Calculated properties

Task: estimate the r2SCAN+D4 result for K2NaH3F6 [C2/m].
Answer: formation energy per atom -2.41 eV per atom

Task: estimate the DFT-r2SCAN result for BaMgPd2Cd2 [P-3m1].
Answer: formation energy per atom -0.47 eV per atom

Q: What does DFT-PBEsol give for KTlAu4Nb2S8 [Pm]?
A: The formation energy per atom is -0.56 eV per atom.

Q: What does DFT-r2SCAN give for MgZn4Se2Te3 [I-4m2]?
A: The formation energy per atom is -0.79 eV per atom.

Q: What does r2SCAN+SOC give for ZrHfN2 [R-3m]?
A: The formation energy per atom is -1.92 eV per atom.

Task: estimate the DFT-PBEsol result for ScTiCu2 [Pmma].
Answer: formation energy per atom -0.15 eV per atom

Task: estimate the DFT-PBEsol result for ScAgSe2 [P2/m].
Answer: formation energy per atom -1.06 eV per atom

Q: What does GAM give for Cs2Fe4Se3S [Amm2]?
A: The formation energy per atom is 0.00 eV per atom.

Q: What does PET-OMat-S (machine-learned potential) give for Rb3InI4 [Cmmm]?
A: The formation energy per atom is -1.35 eV per atom.

Q: What does DFT-PBEsol give for K2CaZnF6 [Fm-3m]?
A: The formation energy per atom is -3.00 eV per atom.

Q: What does PET-MAD-S 1.6 (machine-learned potential) give for MoNb2CN2 [I4/mmm]?
A: The formation energy per atom is -0.75 eV per atom.

Q: What does r2SCAN+rVV10 give for MgZnGa [F-43m]?
A: The formation energy per atom is -0.07 eV per atom.

Task: estimate the DFT (LDA) result for La3Ge [Pm-3m].
Answer: formation energy per atom -0.44 eV per atom

Q: What does DFT (LDA) give for MgY2Al7 [P-4m2]?
A: The formation energy per atom is -0.25 eV per atom.

Q: What does HSE06+D3(BJ) give for VZr2Se2S4 [C2/m] (remark: doubtful: the cell isn't fully relaxed)?
A: The formation energy per atom is -1.46 eV per atom.

Task: estimate the DFT-PBEsol result for MoSiGe [P3212].
Answer: formation energy per atom -0.36 eV per atom

Q: What does r2SCAN+SOC give for Sr4SnAs [Cmcm]?
A: The formation energy per atom is -0.82 eV per atom.

Q: What does PET-OMat-S (machine-learned potential) give for Hg3MoN4 [Pmn21]?
A: The formation energy per atom is 0.55 eV per atom.

Q: What does DFT-PBEsol give for TiW5Al2C4 [P3m1]?
A: The formation energy per atom is -0.10 eV per atom.

Q: What does DFT-r2SCAN give for CoAs2O6 [P-31m] (remark: not the ground state)?
A: The formation energy per atom is -1.32 eV per atom.

Task: estimate the DFT-HSE06 result for Li2CdSiTe4 [I-42m].
Answer: formation energy per atom -0.64 eV per atom

Q: What does PET-MAD-S 1.6 (machine-learned potential) give for CdAt3 [C2]?
A: The formation energy per atom is -0.63 eV per atom.

Q: What does r2SCAN+SOC give for VPtAl2 [P4/mmm]?
A: The formation energy per atom is -0.67 eV per atom.

Q: What does DFT (LDA) give for AgBiSCl2 [Cmcm]?
A: The formation energy per atom is -0.76 eV per atom.